Calculations on an ordered Sn0.5Ge0.5O2(001) slab (P-42_1m, #113) (slab thickness = 6.1 Å) with PBE0@PBE yield a calculated VBM–CBM gap of 3.77 eV. Calculations on a PdLi2H4(101) slab (I4/mmm, #139) (slab thickness = 3.7 Å) with HSE06 hybrid DFT yield a calculated VBM–CBM gap of 3.50 eV. Calculations on Lu2PtCoSb2 (R3m) with r2SCAN meta-GGA yield a calculated VBM–CBM gap of 0.00 eV. Calculations on an ordered Ga0.8Al0.2As(100) slab (I-4, #82) (slab thickness = 18.0 Å) with HSE06@PBE yield a calculated VBM–CBM gap of 1.48 eV. When Ga0.8Al0.2As (alloy, F-43m) is measured, the band gap is 1.76 eV (film, low temperature, -400 mV bias, photocurrent onset).